First-principles data

| formula | case | functional | remark | Zn 2p binding energy relative to the average for zinc in the defect-free film [eV] |
|---|---|---|---|---|
| InGaZnO4 (amorphous, quench rate = 3 K/ps) | Zn atom (neighbours O at 1.94, 1.95, 2.03 and 2.09 Å; nearest metal Zn at 2.67 Å), melt-quench model no. 4, without defects | LAK ΔSCF on r2SCAN geometries | not checked against measurements; a learned potential made the glass | 0.26 |